crystal & system & functional & remark & result \\
\hline
bare Mo(110) slab & reaction BuCHCH2 → C6H11* + H* (by C-H scission; BuCHCH2 = 1-hexene), lateral cell area: 1.12 nm² & r2SCAN+rVV10 & not checked against measurements & adsorbed-product state energy with respect to the isolated reactants -2.89 eV \\
N atom transfer from adsorbed HCN to the Al-terminated θ-CuAl$_{2}$(001) surface, leaving CH* & - & RPBE//rev-vdW-DF2 & not checked against measurements; the surface itself rearranges & ΔE of reaction with adsorbates at infinite separation -1.46 eV \\
decomposition of surface-bound N$_{2}$O to surface-bound N$_{2}$ and O on Ru(0001) with 7.9 coadsorbed CO per nm² & simulation cell of 1.02 nm² in the surface plane & RPBE//rev-vdW-DF2 & not checked against measurements & ΔE of reaction with adsorbates at infinite separation -2.13 eV \\
α-cristobalite SiO$_{2}$(101) slab terminated by 4.9 single Si–OH groups per nm² of surface & etch step (*O)2SnF2 + HCl(g) → (*O)SnClF2 + *OH (HCl breaking the Sn-O back bond; once the site has reacted with 1 HF; Sn in place of the reacting Si atom; the site also has a dative bond to *OH), periodic slab with a lateral area of 1.63 nm² & RPBE//r2SCAN+rVV10 & not checked against measurements & ΔE$_{r}$ for the best of the sites examined (separated reactants to product) -0.79 eV \\
elementary step *CH$_{3}$CCHCCH$_{2}$ → *CH$_{2}$CCHCCH$_{2}$ + *H over Sc/Si-terminated ScSi(010) (lattice parameters ordered c < a < b) & - & rev-vdW-DF2 & not checked against measurements & ΔE of reaction with adsorbates at infinite separation 0.08 eV \\
the reaction SiCl(CH3)2* → Si(CH3)2* + Cl* on Co(0001) & - & RPBE//rev-vdW-DF2 & not checked against measurements & ΔE of reaction with adsorbates at infinite separation -0.31 eV \\
CCHCHCHCHC* → CCHCHCCHC* + H* on the Si-terminated C54-TiSi$_{2}$(111) surface & - & r2SCAN+rVV10//rev-vdW-DF2 & not checked against measurements; the surface itself rearranges & ΔE of reaction with adsorbates at infinite separation -0.15 eV \\
dissociation of adsorbed CH$_{3}$CHCHC into CH$_{2}$CHCHC* and H* on Si-terminated Mo$_{3}$Si(110) & - & optB88-vdW//rev-vdW-DF2 & not checked against measurements & ΔE of reaction with adsorbates at infinite separation 0.56 eV \\
clean Ge(001)-2x1, Si top layer & reaction Ge2H6(g) → GeH3* + GeH3* (dissociative adsorption; the two halves go to facing atoms of two dimer rows) at whichever two nearby dimer atoms give the lowest path (bare Si and bare Si), 2.56 nm² slab cell & HSE06-D3(BJ)//r2SCAN+rVV10 & not checked against measurements; a state with two lone dangling bonds may have a lower, spin-polarized form & overall reaction energy, from the separated reactants to the product -2.42 eV \\
RuH(PF$_{3}$)$_{4}$* dissociation to RuH(PF$_{3}$)$_{3}$* + PF$_{3}$* over the Ru/Si-terminated CsCl-type RuSi(110) slab & - & r2SCAN+rVV10//rev-vdW-DF2 & this method puts whole depositions too far uphill & ΔE of reaction with adsorbates at infinite separation -2.46 eV \\
the reaction Ti(N(CH3)2)3Cp(NH)* + H* → Ti(N(CH3)2)2Cp(NH)* + HN(CH3)2* on N/Ti-terminated TiN(100) & - & optB88-vdW//rev-vdW-DF2 & this method puts whole depositions too far uphill & ΔE of reaction with adsorbates at infinite separation -1.88 eV \\
amorphous HfO2 with 6.7 OH per nm² & reaction O-H* + Hf(MeCp)2Me(OMe) → O-Hf(MeCp)2Me* + MeOH (Hf(MeCp)2Me(OMe) = methoxo(methyl)bis(methylcyclopentadienyl)hafnium) at a full inhibitor layer of trimethoxy(propyl)silane (bound by Si(nPr)(OMe)3 + H* → SiC5H13O2* + CH4O; 2.5 per nm²), less one molecule per cell,, 1.19 nm² cell & rev-vdW-DF2//r2SCAN+rVV10 & not checked against measurements; one patch of a glass that a learned potential made; the separated products may be too high & ΔE, separated reactants → separated products 1.10 eV \\
Si(110) surface with its remaining dangling bonds terminated by H & reaction SnH3* → SnH* + H2(g) (elimination from an adsorbed fragment; the group's H leaves with one of its own H atoms) at two bonded surface atoms (Si-SnH3 and Si-H), 1.25 nm² slab cell & ωB97M-V//r2SCAN+rVV10 & not checked against measurements; the surface rearranged as it relaxed & reaction energy to the separated products 0.69 eV; ΔE$_{rxn}$ (adsorbed products, before desorption) 0.55 eV; ΔE$_{des}$ of the gaseous product 0.15 eV \\
reaction Ni(Cp)* → Ni* + (Cp)* on Al/Ni-terminated NiAl(110) precovered with 2.1 I per nm² & simulation cell of 0.94 nm² in the surface plane & rev-vdW-DF2 & this method puts whole depositions too far uphill & ΔE of reaction with adsorbates at infinite separation 1.01 eV \\
the reaction CHC(CF3)O* + O* → CC(CF3)O* + OH* on Ir(111) & - & RPBE//rev-vdW-DF2 & not checked against measurements & ΔE of reaction with adsorbates at infinite separation 0.54 eV \\
amorphous hydrogenated silicon nitride (SiN:H) with 20 atomic percent hydrogen (simulation cell Si$_{44}$N$_{62}$H$_{26}$) & reaction Si-H + NH3 → Si-NH2 + H2 of one molecule with one Si-H bond, one 1.48 Å bond selected for low TS energy, d(Si–H) = 1.48 Å and d(Si–N) = 1.78, 1.81, 1.82 Å at the attacked Si, leaving H bonded to 1 Si & PBE0-D3(BJ) on r2SCAN+rVV10 geometries & the same calculation in r2SCAN+rVV10 missed its lab check on reaction energies; the glass is a bond-switching model & ΔE$_{r}$ (free gas + empty glass → reacted glass + free gaseous byproduct, < 0 if favorable) -0.82 eV \\